Computed values

r2SCAN meta-GGA run on Ba2CdSeO6 (Fm-3m) finished: E_form = -1.91 eV/atom